DFT results

Within r²SCAN+rVV10, BiAsTe3 (P21/m) is found to have an elastic constant C<sub>46</sub> of 6.1 GPa.